DFT results

Q: What does DFT-LDA give for the (10-11) hcp Cu surface in P6$_3$/mmc (thickness t = 7.9 Å)?
A: The near-Fermi-level density of states (DOS, window half-width ≈ 0.2 eV) is 0.343 states/eV per atom.

Q: What does DFT (PBE) give for the (100) BaGeMg surface in P4/nmm (thickness t = 9.3 Å)?
A: The near-Fermi-level density of states (DOS, window half-width ≈ 0.2 eV) is 0.281 states/eV per atom.